crystal & symmetry & system & method & remark & result & expt. \\
\hline
tetragonal Tl$_{2}$ZrBr$_{6}$ & P4/mnc & - & r2SCAN+rVV10 & - & net moment 0.0 μB/atom & - \\
tetragonal V$_{4}$CuGe$_{2}$As & I4/mcm & - & DFT (r2SCAN) & - & net moment 0.0 μB/atom & - \\
cubic (3C) SiC with aluminum doping of 10^16.5 cm⁻³, grown at 1350 °C, an anion share of 0.6 and a hydrogen pressure of 10^−1 bar & - & - & VASP (PBEsol with hybrid band edges) & hydrogen from H2 or its compound with the anion, whichever gives it the lower chemical potential & log10 of the holes per cm³ 16.49; acceptor level 0.0839 eV; log10 of the compensating charge per cm³ 13.72; supersaturation -0.974 eV & - \\
monoclinic IrB$_{2}$ (iridium diboride) & C2/m & - & r2SCAN+rVV10 & - & energy of formation 0.0 eV/atom & - \\
wolframite-type magnesium tungstate & P2/c & - & DFT (r2SCAN) & - & density 6.89 g/cm³; energy above competing phases -99 meV/atom; cohesive energy 6.16 eV/atom & density = 6.89 g/cm³ \\
orthorhombic lead magnesium tungstate & - & - & DFT (r2SCAN) & - & depth of the self-trapped electron's level 1.25 eV; electron self-trapping energy 0.44 eV; depth of the level of an electron self-trapped on W 1.25 eV & - \\
HfO2: monoclinic HfO2 with 1 Ti added, and 1 Hf and 1 O removed, structure dd8de7 & - & - & our DFT code (PBEsol) & - & energy from the start -0.50 eV & - \\
cubic Ca$_{2}$PdAu & Fm$\bar{3}$m & (110)-oriented surface & DFT (r2SCAN) & - & work function 2.8 eV & - \\
Ba3MgTe2S3 & P63/mcm & (11-20) surface & r2SCAN+rVV10 & - & work function 2.7 eV & - \\
Al2Te3 & Cc & - & r2SCAN+rVV10 & - & energy of formation -0.5 eV/atom & Al2Te3 (phase not stated): formation enthalpy = -0.6612 eV/atom \\
sample of GaAs grown at 875 °C (anion share 0.5) with 10^16.1 Cd and 10^17.2 O dopant atoms per cubic centimeter & - & - & VASP (PBEsol) & in holes, at the solubility limit & log10 of the doping limit per cm³ 19.82 & - \\
MgZnCd$_{2}$Se$_{4}$ on −2%-strained GaInAs$_{2}$ (cation first) & - & - & VASP (LAK) & positive if it keeps its carrier in the second material & valence band offset 1.49 eV; conduction band offset -0.247 eV & - \\